Calculated properties

| compound | space group | method | near-Fermi-level density of states (DOS, window half-width ≈ 0.4 eV) [states/eV per atom] |
|---|---|---|---|
| FeTa$_{3}$ | Cmcm | HSE06 hybrid DFT | 0.543 |
| Ti$_{2}$Si | I4/mcm | PBEsol+SOC | 0.661 |